Computed values

Crystal  Case  Method  Formed Si-Si bond length in the final state (FS) [angstrom]  Cl-Si bond length of the newly formed bond in the product [angstrom]
clean Si(001)-(2×1) under −3.0% biaxial strain  reaction SiH2Cl2(g) → SiH2Cl* + Cl* (dissociative adsorption; the two halves go to the two atoms of one dimer) at whichever two nearby dimer atoms give the lowest path (bare Si and bare Si), A = 2.22 nm² per surface cell  r²SCAN+rVV10  2.34  2.08